DFT results

Compound; Symmetry; Method; Atomic volume [Å³/atom]
monoclinic Rb4Au2ICl; P2/m; r²SCAN+rVV10; 41
Mg7Bi3N2; Cmmm; r²SCAN+rVV10; 19